Computed values

We ran r2SCAN on the (100) surface of Y4CSn2 in I4/mmm (11.8 Å film) and found that its electron work function is 3.30 eV. When the (11-20) surface plane of Hf2CSi in P63/mmc (thickness t = 6.5 Å) is calculated with HISS, the electron work function is 3.30 eV. When the (1 1 0) surface plane of Ru4Ir4Ni in I4/mmm (thickness t = 11.3 Å) is calculated with HSE12s, the electron work function is 5.48 eV. We ran PBEsol on the (0 1 0) surface plane of Nb2VSe4 in C2/m (thickness t = 5.2 Å) (remark: not the ground state) and found that its electron work function is 4.75 eV. When a (010) slab of ZrTaC2 (approx. thickness 9 Å, W instead of the outermost Ta) is calculated with LDA, the electron work function is 3.87 eV. We ran r2SCAN on a (001) slab of Ca2In2Bi3 (~10 Å slab cut parallel to the {0001} planes of the hexagonal parent structure) and found that its electron work function is 4.14 eV. When a 2D slab of Zr2VS4Te2 in Cm (1 ML) is calculated with HSE06+D3(BJ) (remark: doubtful), the electron work function is 5.99 eV. We ran HSE06 on the (0 1 0) surface plane of ZrTiNbN3 in C2/c (thickness t = 14.0 Å) and found that its electron work function is 2.74 eV. When the (1 0 0) surface plane of Y4InSe3 in I4/mmm (thickness t = 8.7 Å) is calculated with PBEsol, the electron work function is 3.32 eV. When a (001) slab of AuCuIn (thickness ≈ 14 Å, indices referred to the ordered cell, Pd substituted for the outermost In) is calculated with HSE06, the electron work function is 5.01 eV. When the (1 1 0) surface plane of Ni4InSb in Cmcm (thickness t = 10.9 Å) is calculated with PBEsol, the electron work function is 4.47 eV. When the (110) surface of RuPdZnGa in F-43m (8.5 Å film) is calculated with MS0, the electron work function is 4.68 eV. We ran BEEF-vdW on the (10-10) surface plane of Ca6PdBi2 in P-62m (thickness t = 14.5 Å) and found that its electron work function is 3.05 eV. When the (11-20) surface plane of CaZnGe in P63/mmc (thickness t = 6.4 Å) is calculated with r2SCAN+rVV10, the electron work function is 4.16 eV. We ran HSEsol on the (1 0 0) surface plane of Ba2Sr3Pd in Immm (thickness t = 8.8 Å) and found that its electron work function is 2.53 eV. When the (0 1 0) surface plane of Mg5Rh6Bi in Cmmm (thickness t = 13.2 Å) is calculated with N12, the electron work function is 4.02 eV. When the (1 0 0) surface plane of TiNbSi4 in C2/m (thickness t = 20.4 Å) is calculated with r2SCAN+SOC, the electron work function is 4.35 eV. When the (1 0 0) surface plane of Ga4NAs2Sb in I-42m (thickness t = 5.5 Å) is calculated with r2SCAN, the electron work function is 4.80 eV. We ran GAM on the (0001) surface plane of Ti6Al2O in P-3m1 (thickness t = 13.9 Å) and found that its electron work function is 4.38 eV. When the (1 0 0) surface plane of Fe2MnGeN in I4/mcm (thickness t = 7.7 Å) is calculated with vdW-DF2 (remark: not the ground state), the electron work function is 4.54 eV. We ran PBEsol on a (100) film of CaIr2GaSi (about 8 Å thick (on the ordered crystal's own axes), with La for the outermost Ca) and found that its electron work function is 4.04 eV. When the (11-20) surface plane of Sr2NiCu3Si2 in P3m1 (thickness t = 10.2 Å) is calculated with SCAN+rVV10, the electron work function is 3.44 eV. When the (0 0 1) surface plane of ZrCuGe in Pnma (thickness t = 14.6 Å) is calculated with r2SCAN, the electron work function is 3.43 eV. When the (1 0 0) surface plane of ScFe4As2 in P42/mnm (thickness t = 10.4 Å) is calculated with MGGAC (remark: doubtful), the electron work function is 4.91 eV. We ran PBEsol on the (10-10) surface plane of Sc4Pd2AgIn in R-3m (thickness t = 4.1 Å) and found that its electron work function is 3.37 eV. When the (100) surface of PtPd5 in C2/m (9.0 Å film) is calculated with r2SCAN, the electron work function is 5.33 eV. When the (110) surface of MgZrPd2 in P4/mmm (4.5 Å film) is calculated with HSEsol (remark: doubtful), the electron work function is 3.74 eV. When the (1 1 0) surface plane of Ta3NbMo2 in P4/mmm (thickness t = 6.8 Å) is calculated with HSE06, the electron work function is 4.77 eV. When the (1 0 1) surface plane of ZrPd5Zn4 in P4/mmm (thickness t = 11.8 Å) is calculated with HSEsol (remark: doubtful), the electron work function is 4.20 eV. When the (1 1 0) surface plane of Ca4Au5In in P4/mmm (thickness t = 10.1 Å) is calculated with r2SCAN, the electron work function is 3.03 eV. When the (1 0 0) surface plane of AgCuNiSn in Ama2 (thickness t = 8.7 Å) is calculated with LDA, the electron work function is 4.86 eV. When the (1 0 0) surface plane of NiCu in Pnma (thickness t = 3.5 Å) is calculated with HSEsol (remark: doubtful), the electron work function is 4.66 eV.